r2SCAN gives Sr2CaAl2Ge2 (Immm) an interband ε2 (3 eV) of 13 and an interband ε2 (5 eV) of 5.3. r2SCAN+rVV10 predicts that Ba3AlS5 (I4/mcm) has a net moment of 0.11 μB/atom. r2SCAN+U predicts that CsKWF6 (P-31c) has an energy above hull of 36 meV/atom and a density of 3.80 g/cm³. r2SCAN+rVV10 predicts that MgBr2 (R-3m) has an energy of formation of -1.71 eV/atom. When MgBr2 (CdI2 type, P-3m1) is measured, the formation enthalpy is -123.7 kcal/mol (298 K).